Computed values

r²SCAN+rVV10 gives F3InMg in No. 221 a volume of 13.2 Å³/atom.

DFT-r2SCAN predicts that AlMn in No. 2 has a volume of 13.9 Å³/atom.